DFT results

Ru(0001) (clean surface), surface Ru atom (bonded to 9 Ru, and to O and Al of the adsorbate; level with the adsorbate-free surface's top heavy atom) beside intact adsorbed AlMe2(OiPr), coverage 0.99 per nm²
functional: RPBE ΔSCF on r2SCAN+rVV10 geometries
remark: its lab check passed, but had no case like this; at best metastable, as a reacted form is lower
core-level Ru 3d5/2 binding energy (from the Fermi level, calibrated to one measured line): 279.85 eV
core-level Ru 3d5/2 binding-energy shift (relative to the substrate's own line): -0.15 eV

clean RuAl(110), surface Ru atom (bonded to 6 Al and 4 Ru, and to N of the adsorbate; 0.2 Å above the adsorbate-free surface's top heavy atom) beside intact adsorbed N2O, coverage 1.00 per nm²
functional: r2SCAN ΔSCF on r2SCAN+rVV10 geometries
remark: its lab check passed, but had no case like this; its calibration, in a metal, may not carry over; at best metastable, as a reacted form is lower
core-level Ru 3d5/2 binding energy (from the Fermi level, calibrated to one measured line): 279.44 eV